Calculations on an O vacancy with added NH near the interface of Al2O3 on Al0.25Ga0.75N(0001) (0.8 Å into the amorphous Al2O3 from interface 1, the Ga face, (0001), of Al0.25Ga0.75N against Al2O3) with HSE06 (remark: one site in one model; shallow levels aren't counted) yield a stable charge state at the VBM of Al₀.₂₅Ga₀.₇₅N of 2 e and a stable charge state for the Fermi level at the Al₀.₂₅Ga₀.₇₅N conduction band minimum of 0.00 e.